Simulation summary

With DFT-PBEsol, we obtain for Zn diffusion along the coincidence interface of Ru(0001) with O-terminated α-quartz SiO2(0001) (commensurate 13:4 interface supercell, rotated 13.9°, SiO2 strained -0.9%/-0.9%) (remark: the same calculation in r2SCAN missed its lab check; an idealized interface) an energy of Zn in the substitutional position above its ground-state configuration there of 0.00 eV and an energy of the Zn_Ru–V_Ru pair relative to the most stable Zn state there of 0.26 eV.